Simulation summary

- Sc4Mo2Si3C3 [C2/c]: DFT-r2SCAN worst-axis resistivity scaling figure of merit ρ<sub>0</sub> × λ 49.0 ×10⁻¹⁶ Ω m²
- Pd<sub>7</sub>ScBa<sub>2</sub>P<sub>3</sub> [I-4m2]: DFT-r2SCAN worst-axis resistivity scaling figure of merit ρ<sub>0</sub> × λ 105 ×10⁻¹⁶ Ω m²
- Sc3TiC2Se2 [P3m1]: DFT-r2SCAN worst-axis resistivity scaling figure of merit ρ<sub>0</sub> × λ 366 ×10⁻¹⁶ Ω m²
- Zr<sub>4</sub>N<sub>3</sub>S [P6<sub>3</sub>/mmc]: DFT-r2SCAN worst-axis resistivity scaling figure of merit ρ<sub>0</sub> × λ 29.3 ×10⁻¹⁶ Ω m²